SSnTe (space group P2/m) / SCAN+rVV10 / formation enthalpy -0.23 eV per atom
Mo4Ru3Ni3 (space group P3m1) / DFT (PBEsol) / formation enthalpy 0.20 eV per atom